Calculated properties

compound & case & method & remark & nuclear quadrupole coupling constant C$_{Q}$ of ⁷³Ge [MHz] \\
\hline
argutite (germanium dioxide) & molybdenum dopant on a germanium site (Mo$_\text{Ge}$), charge +1, spin 1/2, about D2h symmetry, nucleus: Ge with 6 O at 1.85 to 1.92 Å, 2.94 Å from the atom with the most spin, mean of 2 alike & r²SCAN on HSE06 geometries & the sign means little, as η is near 1 & -16.3 \\